Simulation summary

Q: What does r2SCAN+D3(BJ) give for IrO2 (R-3m, #166)?
A: The D_calc is 10.50 g/cm³, the mean nearest-neighbour (NN) spacing is 2.018 angstrom, the cell length a is 3.137 angstrom, the cell parameter along the c axis is 12.48 angstrom and the average of the 6 shortest interatomic distances from the Ir site is 2.018 angstrom.
In the lab, IrO2 (tetragonal, P42/mnm) shows a density of 11.7 g/cm³ (298 K).

Task: estimate the DFT (r2SCAN) result for Rh3Cu2Ag2 (I4/mmm, #139).
Answer: D_calc 10.93 g/cm³ and mean nearest-neighbour (NN) spacing 2.661 angstrom

Q: What does HSE06+D3 give for BiPTe3 (R3m, #160)?
A: The D_calc is 7.054 g/cm³, the mean nearest-neighbour (NN) spacing is 2.883 angstrom, the cell length a is 4.112 angstrom, the cell parameter along the c axis is 30.03 angstrom and the average of the 6 shortest interatomic distances from the P site is 2.820 angstrom.

Q: What does DFT (r2SCAN) give for Hf5ZrSe3 (R3, #146)?
A: The D_calc is 10.65 g/cm³, the mean nearest-neighbour (NN) spacing is 2.743 angstrom, the cell length a is 6.039 angstrom, the cell parameter along the c axis is 18.07 angstrom and the average of the 6 shortest interatomic distances from the Se site is 2.749 angstrom.

Q: What does DFT (PBEsol) give for Au3Cu3Sn2 (Pmmm, #47)?
A: The D_calc is 13.02 g/cm³, the mean nearest-neighbour (NN) spacing is 2.770 angstrom, the cell length a is 3.839 angstrom, the lattice parameter b is 4.120 angstrom, the cell parameter along the c axis is 8.214 angstrom and the average of the 12 shortest interatomic distances from the Au site is 2.859 angstrom.

Q: What does r2SCAN+rVV10 give for TiSiC2 (R3m, #160)?
A: The D_calc is 3.838 g/cm³, the mean nearest-neighbour (NN) spacing is 1.839 angstrom, the cell length a is 2.811 angstrom, the cell parameter along the c axis is 37.92 angstrom and the mean distance between the Ti site and its first-shell neighbors is 2.313 angstrom.

Task: estimate the DFT (r2SCAN) result for hcp V.
Answer: D_calc 6.185 g/cm³, mean nearest-neighbour (NN) spacing 2.600 angstrom, cell length a 2.600 angstrom, cell parameter along the c axis 4.673 angstrom and min. NN distance for V 2.600 angstrom
Experiment gives V (cubic, Im-3m) a density of 6110 kg/m³, or 6.11 g/cm³ (298 K).

Task: estimate the DFT (PBEsol) result for Li3PuO4 (I4/mmm).
Answer: D_calc 6.798 g/cm³, mean nearest-neighbour (NN) spacing 2.055 angstrom, cell length a 4.391 angstrom, cell parameter along the c axis 8.333 angstrom and average of the 6 shortest interatomic distances from the Pu site 2.121 angstrom
In the lab, Li3PuO4 (tetragonal) shows a density of 6.45 g/cm³.

Task: estimate the DFT (r2SCAN) result for W5Sb4 (I4/m, #87).
Answer: D_calc 12.06 g/cm³, mean nearest-neighbour (NN) spacing 2.735 angstrom, cell length a 9.715 angstrom, cell parameter along the c axis 4.104 angstrom and average of the 6 shortest interatomic distances from the Sb site 2.878 angstrom

Task: estimate the r2SCAN+rVV10 result for Ge3C2 (I-4m2, #119) (at 2 GPa).
Answer: D_calc 5.696 g/cm³, mean nearest-neighbour (NN) spacing 2.000 angstrom, smallest first-neighbour distance of carbon 1.634 angstrom, d_max from C to its first coordination shell 1.883 angstrom and volume strain εV -6.769 %

Q: What does DFT (r2SCAN) give for WIrCu4 (F-43m)?
A: The D_calc is 14.23 g/cm³, the mean nearest-neighbour (NN) spacing is 2.486 angstrom, the cell length a is 6.650 angstrom and the average of the 16 shortest interatomic distances from the W site is 2.788 angstrom.

Q: What does DFT (PBEsol) give for CdCl3 (C2, #5)?
A: The D_calc is 3.076 g/cm³, the mean nearest-neighbour (NN) spacing is 2.390 angstrom, the cell length a is 11.52 angstrom, the lattice parameter b is 6.205 angstrom, the cell parameter along the c axis is 7.916 angstrom and the interaxial angle β in the conventional cell is 123.4 deg.

Task: estimate the hybrid DFT (HSE06) result for Rb3K2LiAs2 (R-3m, #166).
Answer: D_calc 2.942 g/cm³, mean nearest-neighbour (NN) spacing 3.132 angstrom, cell length a 5.869 angstrom, cell parameter along the c axis 27.90 angstrom and mean distance between the As site and its first-shell neighbors 2.458 angstrom

Q: What does DFT (r2SCAN) give for MgHf3N4 (I4/mmm, #139)?
A: The D_calc is 11.44 g/cm³, the mean nearest-neighbour (NN) spacing is 2.227 angstrom, the cell length a is 4.464 angstrom and the average of the 6 shortest interatomic distances from the Hf site is 2.239 angstrom.

Q: What does DFT (PBEsol) give for TiNiGe (P-62m, #189)?
A: The D_calc is 7.347 g/cm³, the mean nearest-neighbour (NN) spacing is 2.449 angstrom, the cell length a is 6.179 angstrom, the cell parameter along the c axis is 3.674 angstrom and the average of the 12 shortest interatomic distances from the Ni site is 2.667 angstrom.
When TiNiGe (NiTiSi type, Pnma) is measured, the density is 7.11 g/cm³ (293 K, X-ray density, X-ray diffraction).

Task: estimate the r2SCAN+rVV10 result for NiGeOS (P4/nmm, #129).
Answer: D_calc 4.353 g/cm³, mean nearest-neighbour (NN) spacing 2.097 angstrom, cell length a 3.342 angstrom, cell parameter along the c axis 12.25 angstrom and mean distance between the Ni site and its first-shell neighbors 2.191 angstrom

Q: What does r2SCAN+rVV10 give for HfNbTe4 (P-3m1, #164)?
A: The D_calc is 7.518 g/cm³, the mean nearest-neighbour (NN) spacing is 2.840 angstrom, the cell length a is 3.829 angstrom, the cell parameter along the c axis is 27.20 angstrom and the average of the 3 shortest interatomic distances from the Te site is 2.840 angstrom.

Q: What does hybrid DFT (HSE06) give for Ba4GeBr10 (I4/m, #87)?
A: The D_calc is 4.349 g/cm³, the mean nearest-neighbour (NN) spacing is 3.187 angstrom, the cell length a is 11.96 angstrom, the cell parameter along the c axis is 7.584 angstrom and the average of the 8 shortest interatomic distances from the Ge site is 3.108 angstrom.

Task: estimate the rVV10 result for MnTe (P4/nmm, #129) (remark: not the ground state).
Answer: D_calc 6.650 g/cm³, mean nearest-neighbour (NN) spacing 2.588 angstrom, cell length a 3.740 angstrom, cell parameter along the c axis 6.518 angstrom and average of the 8 shortest interatomic distances from the Mn site 2.616 angstrom
In experiments on MnTe (hexagonal, P63/mmc), the density is 6 g/cm³ (298 K).

Task: estimate the DFT (r2SCAN) result for Pb4Hg3S6Se (R3m).
Answer: D_calc 6.402 g/cm³, mean nearest-neighbour (NN) spacing 2.679 angstrom, cell length a 4.216 angstrom, cell parameter along the c axis 86.04 angstrom and average of the 4 shortest interatomic distances from the Pb site 2.898 angstrom

Task: estimate the DFT (r2SCAN) result for Rh2PbAs (Pmc21, #26).
Answer: D_calc 11.13 g/cm³, mean nearest-neighbour (NN) spacing 2.450 angstrom, cell length a 3.713 angstrom, lattice parameter b 6.865 angstrom, cell parameter along the c axis 5.713 angstrom and average of the 6 shortest interatomic distances from the Pb site 2.739 angstrom

Task: estimate the r2SCAN+D3(BJ) result for C14H14N4Se4 (P-1, #2).
Answer: D_calc 2.219 g/cm³, mean nearest-neighbour (NN) spacing 1.215 angstrom, cell length a 5.054 angstrom, lattice parameter b 9.232 angstrom, cell parameter along the c axis 9.572 angstrom and mean distance between the Se site and its first-shell neighbors 1.832 angstrom

Task: estimate the DFT (r2SCAN) result for In4PBi2Sb (I-4, #82).
Answer: D_calc 6.283 g/cm³, mean nearest-neighbour (NN) spacing 2.703 angstrom, cell length a 6.496 angstrom, cell parameter along the c axis 12.90 angstrom and average of the 4 shortest interatomic distances from the Bi site 2.912 angstrom

Task: estimate the rev-vdW-DF2 result for Ga2S2ClI (Pmm2, #25).
Answer: D_calc 4.251 g/cm³, mean nearest-neighbour (NN) spacing 2.485 angstrom, cell length a 3.602 angstrom, lattice parameter b 5.046 angstrom, cell parameter along the c axis 7.865 angstrom and average of the 6 shortest interatomic distances from the Ga site 2.521 angstrom